DFT results

RbCuRhCl6 (C2)
functional: r2SCAN+U+rVV10
Rb 4p orbital occupancy per atom: 6.0
Rb 4p-band center vs. VBM (occupied states): -9.57 eV
Cu 3d orbital occupancy per atom: 9.3
Cu 3d-band center vs. VBM (occupied states): -3.81 eV
Rh 4d orbital occupancy per atom: 7.6
Rh 4d-band center vs. VBM (occupied states): -2.09 eV

Rb2CuAlP2 (Ibam)
functional: r2SCAN+rVV10
cell volume per atom: 23 Å³ per atom

TiV3W2 (P-3m1)
functional: r2SCAN
elastic stiffness constant C11: 333 GPa
elastic stiffness constant C12: 155 GPa
elastic stiffness constant C13: 161 GPa
elastic stiffness constant C33: 328 GPa
elastic stiffness constant C44: 79.9 GPa
elastic stiffness constant C14: -0.6 GPa

La6P2N (P2_1/c)
functional: r2SCAN+rVV10
magnetisation μ0M: 0.020 T
spin polarization at the Fermi level: -8 %

TaV2Sb (Ama2)
functional: r2SCAN
computed band gap: 0.0 eV

Zn2InO2(PO4) (C2/c)
functional: r2SCAN
electron effective mass m*: 0.35 m₀

Ba2LaSnS5 (Cmc2_1)
functional: r2SCAN+rVV10
computed energy gap including spin-orbit interaction: 0.00 eV

Pd5Te2 (C2/c)
functional: r2SCAN
Fermi-level DOS including spin-orbit effects: 0.54 per eV per atom

Zr5Au4In (P4/mmm)
functional: r2SCAN
perceptual lightness L*: 74
CIE 1976 a* coordinate: 3
CIELAB b* (+ yellow, − blue): 6
C*: 7

Na2PtBr6 (P21/c)
functional: r2SCAN+rVV10
mean Bader basin volume V_Bader of Na: 10.0 Å^3
mean Bader basin volume V_Bader of Pt: 16.1 Å^3
mean Bader basin volume V_Bader of Br: 33.8 Å^3

ordered Ba0.75Sr2.25AlO4F (P422)
functional: r2SCAN shifted to the HSE06 gap
refractive index perpendicular to the c axis at 589 nm: 1.80
c-axis refractive index at 589 nm: 1.78

LaPd2Sn2 (P2_1/m)
functional: r2SCAN
cell volume per atom: 23 Å³ per atom

Ca2La2Zn3 (R-3m)
functional: r2SCAN
Ca 3d contribution to N(EF) in states per eV per Ca atom: 0.42
La 5d contribution to N(EF) in states per eV per La atom: 0.89
La 4f contribution to N(EF) in states per eV per La atom: 0.088
Zn 3d contribution to N(EF) in states per eV per Zn atom: 0.008

La2Al2Se (R-3m)
functional: r2SCAN+rVV10
unscreened intraband plasma energy: 2.65 eV
lowest plasmon energy: 12.36 eV
plasmonic FOM (−Re ε/Im ε) at 633 nm: 0.17
solar absorptance αs (opaque): 51 %
daylight transmission at 10 nm thickness: 39 %
spectral extent of optical hyperbolicity: 0.00 eV

Cu6Au5Ga (Cmmm)
functional: r2SCAN
unscreened intraband plasma energy: 7.68 eV
lowest of the three principal unscreened plasma energies: 7.24 eV
plasmonic FOM (−Re ε/Im ε) at 633 nm: 2.1
solar absorptance αs (opaque): 20 %
daylight transmission at 10 nm thickness: 44 %
spectral extent of optical hyperbolicity: 0.00 eV

LaIrP2 (R-3m)
functional: r2SCAN
ΔHf: -1.2 eV per atom

V2NiRh5 (I4/mmm)
functional: r2SCAN
magnetic ordering (Curie) temperature: 122 K
T_MFA: 152 K
Weiss constant θ: 152 K
magnon bandwidth W: 170 meV

K2BrCl8 (P-1)
functional: r2SCAN+rVV10
electron effective mass m*: 5.70 m₀

Ti3NbGa (P2_1/m)
functional: r2SCAN
DOS at the Fermi level: 0.89 per eV per atom

C5H6O4 (P-1)
functional: r2SCAN with spin–orbit coupling
spin splitting ΔEVB: 0.00 meV
coefficient α of the SOC-induced valence-band spin splitting: 0.00 eV Å
energy separation of the spin-split conduction bands: 0.00 meV
conduction band spin splitting parameter αc: 0.00 eV Å

full-Heusler Fe2TiSn
functional: r2SCAN
elastic stiffness constant C11: 204 GPa
elastic stiffness constant C12: 96.6 GPa
elastic stiffness constant C44: 92.8 GPa

C11H6Fe3N2O8S2 (P-1), recoil-free γ-ray resonance absorption by iron-57
functional: r2SCAN+rVV10
average Mössbauer isomer shift with respect to α-iron: -0.20 mm/s

BaSrYSbO6 (P222)
functional: HSE06
computed smallest valence-to-conduction band separation at the same k-point: 5.61 eV
computed energy gap including spin-orbit interaction: 5.61 eV
computed direct band gap with SOC: 5.61 eV

Zr2S3 (R-3)
functional: r2SCAN
bulk resistivity times mean free path along the axis where the product is largest: 92.7 ×10⁻¹⁶ Ω m²